Simulation summary

Crystal, Symmetry, Functional, S 3p orbital occupancy per atom, Centroid of the occupied S 3p PDOS (E_VBM = 0) [eV]
C11H17N5S2, P-1, r²SCAN+rVV10, 3.8, -2.83